First-principles data

Crystal, Symmetry, System, Method, Remark, Result
ordered IrGe₀.₁₂₅Si₀.₈₇₅, Cm, -, MACE-MPA-0 (machine-learned potential), without LO-TO splitting, highest phonon wavenumber at q = 0 (without LO–TO splitting) 436 cm^-1
ordered WGe₀.₅Si₁.₅, Cmmm, -3% uniaxial strain parallel to [100], SevenNet-0 (machine-learned potential), -, frequency of the lowest Γ-point optical mode (negative values denote imaginary frequencies) 68.26 cm^-1
CoNi₃Si₈, C2/m, +1% (100) biaxial strain, CHGNet 0.3.0 (machine-learned potential), -, cell volume per atom 13.1 Å³ per atom
tetragonal As₂BaZn₂, -, -, DFT-PBE, -, electronic DOS g(EF) 0.037 states/eV per atom